B3LYP-D4/C-PCM with no outer waters gives the [B(C₂H₃O₂)(OH)₃]⁻ anion in water (tetrahedral, singlet, ligand bound by 1 carboxyl O; ligand, in any protonation state: acetate) a bond length from B to the ligand's carboxyl O of 1.585 Å, a shortest bond length from B to hydroxide of 1.443 Å and a longest bond length from B to hydroxide of 1.458 Å.
B3LYP-D4/C-PCM with no outer waters predicts that [B(C₂H₃O₂)(OH)₂] in aqueous solution (trigonal planar, singlet, ligand bound by 1 carboxyl O; ligand, in any protonation state: acetate) has a bond length from B to the ligand's carboxyl O of 1.412 Å and a bond length from B to hydroxide of 1.358 Å.